According to HSE06 hybrid DFT, a (100) slab of HfAg3 (P4/nmm, tetragonal) (8.0 Å thick film) has a DOS within ~0.2 eV of EF of 0.395 states/eV per atom. According to WC, a neutral magnesium-on-gold antisite defect (MgAu) in MgScAu2 (Fm-3m, cubic) (periodic cell with 64 atoms) has a DOS within ~0.4 eV of EF of 0.535 states/eV per atom. According to TASK, an isolated sheet of Li2PdBr6 (P-31m, trigonal) (1-layer-thick film) has a calculated minimum direct band gap of 1.846 eV. At the DFT-LDA level, Mg4Y5Zn (P4/mmm, tetragonal) shows a DOS within ~0.2 eV of EF of 1.254 states/eV per atom. At the rVV10 level, an isolated sheet of MnAs2F12 (P-1, triclinic) (1-layer-thick film) shows a cleavage energy Ecl of 0.23 J/m2. At the r2SCAN meta-GGA level, a (110) slab of Pd3Se (Cmcm, orthorhombic) (4.5 Å thick film) shows a work function of 4.59 eV. According to HSE06 hybrid DFT, a neutral missing copper atom (VCu) in Sc3Cu4Si4 (C2/m, monoclinic) (periodic cell with 33 atoms) has a DOS within ~0.4 eV of EF of 0.222 states/eV per atom. According to DFT-LDA, a neutral missing sulfur atom (VS) in Ti7As2S2 (Imm2, orthorhombic) (periodic cell with 33 atoms) has a DOS within ~0.4 eV of EF of 0.814 states/eV per atom. At the HSE06 hybrid DFT level, the (11-20) surface of Sr2CuGa (R3m) (6.5 Å film) (remark: doubtful: it includes the strain energy of another functional's geometry) shows a surface energy γ of 0.62 J/m2. At the r2SCAN+SOC level, a neutral tungsten-on-molybdenum antisite defect (WMo) (next to 8 Mo) in W2Mo5 (I4/mmm, tetragonal) (Mo-rich environment, 35 atoms per supercell) (remark: doubtful: it includes the strain energy of another functional's geometry) shows a formation enthalpy of 0.01 eV. At the vdW-DF-cx level, a neutral Pb-on-Sn antisite in Pb3Sn2SSe4 (I4/mmm) (30-atom cell, from the pure elements) (remark: doubtful: it includes the strain energy of another functional's geometry) shows a formation enthalpy of -0.15 eV. According to HSE06 hybrid DFT, Mg2Cd2HgSeTe4 (Cm, monoclinic) has a crystallographic density Dx of 5.298 g cm⁻³, an avg. NN distance rNN of 2.733 Å, a lattice parameter a of 23.67 Å, a unit cell dimension b of 4.565 Å, a c-axis lattice parameter of 6.405 Å and an angle β between the conventional lattice vectors a and c of 105.6 degrees. According to DFT (PBEsol), Fe5CoPd2Ni2 (P4/mmm) has a DOS within ~0.4 eV of EF of 0.907 states/eV per atom, a spin polarisation near the Fermi level of -49.95 %, a Voigt–Reuss–Hill shear modulus of 76.62 GPa, an E_Hill of 204.3 GPa, a C11 of 325.5 GPa and a C12 of 84.26 GPa. According to rev-vdW-DF2, a neutral missing selenium atom (VSe) in LaSnSe (I4/mmm, tetragonal) (pure-element reservoirs, 30-atom supercell) (remark: doubtful: it includes the strain energy of another functional's geometry) has a formation enthalpy of 3.43 eV. At the optB88-vdW level, W substituting for Ta in Ta2VRh (P42/mmc) (1 in 16) shows a DOS within ~0.4 eV of EF of 0.953 states/eV per atom. According to optB88-vdW, a (100) slab of PdZrAs2 (P4/nmm, tetragonal) (9.7 Å thick film) has a work function of 4.70 eV.